LDA gives CSi2 (space group P3m1) a volume of 12 Å³ per atom.
PBE predicts that HfZr₆TiN₈ (hafnium zirconium titanium nitride) (space group P2/m) has a density of states within about 0.4 eV of the Fermi level of 0.333 states/eV per atom.